Q: What does SevenNet-l3i5 (machine-learned potential) give for half-Heusler BiLuPt?
A: The formation enthalpy is -1.00 eV per atom.